amorphous InGaZnO4 with 6.9 OH per nm², reaction O-Ga(NMe2)2* + H2O → O-Ga(NMe2)(OH)* + HNMe2 (co-reactant's ligand exchange; following O-H* + Ga(NMe2)3 → O-Ga(NMe2)2* + HNMe2; the grafted Ga is bonded to one O and one OH of the surface), 1.16 nm² cell by RPBE//r2SCAN+rVV10 (remark: r2SCAN+rVV10 missed its lab check on barriers; a higher saddle may lie on the way; a lower path may exist; one patch of a glass that a learned potential made) => ΔE‡ (from the adsorbed state) 0.56 eV, transition-state energy relative to the separated reactants 0.35 eV, Eb,rev referenced to the adsorbed products 0.40 eV